Computed values

When ζ-Fe2N-type W2C(111) with a RuAl(110) overlayer is calculated with r²SCAN+rVV10, the ideal work of separation is 3.67 J/m², the work of adhesion (lesser of the work of separation and twice the metal surface energy) is 3.67 J/m², the contact angle θ is 69 deg and the interfacial distance is 1.79 Å.